Computed values

clean m-HfO2(-111), F atom (in F3S; bonded to S) of reacted SF4 (split into F3S (on Hf and O) and F (on Hf)), adsorbed at an areal density of 0.76/nm² by r2SCAN ΔSCF on r2SCAN+rVV10 geometries (remark: not checked against measurements; other products may be lower) -> ΔBE F 1s vs. gaseous SF4 reference averaged over 4 F atoms bonded to S -1.20 eV, initial-state contribution to the F 1s XPS shift relative to F bonded to S in the isolated SF4 molecule, averaged over 4 such atoms 0.59 eV, core-hole screening (final-state) term of the F 1s shift relative to F bonded to S in gaseous SF4, a 4-atom average -1.79 eV